Crystal; Symmetry; Case; Theory; Result
MgGa2Se3Te; P1; P1 order with 42% unlike pairs; PBEsol; "hole mass (harmonic mean over directions) 0.371 m_e; energy relative to the P1 order with 50% unlike pairs 3.586 meV/atom"
Pb3O4; Pbam; +1% uniaxial strain along [100]; r²SCAN; "hole mass (harmonic mean over directions) 0.584 m_e; energy relative to the unstrained cell 0.257 meV/atom; uniaxial stress, positive in tension 0.467 GPa"